DFT results

compound  system  method  remark  d_min(Mo–Mo) [Å]  max. Mo-Mo bond distance [Å]  substrate–adsorbate bond distance d(Mo–O) [Å]
bare (110)-oriented molybdenum surface  surface Mo atom (bonded to 10 Mo, and to O of the adsorbate; 0.1 Å above the adsorbate-free surface's top heavy atom; one of 5 alike) beside reacted MeSO3H (split into CH3OS (on Mo), O (on Mo) and OH (on Mo)), coverage 0.89 per nm²  r2SCAN+rVV10  other products may be lower  2.66  3.22  2.13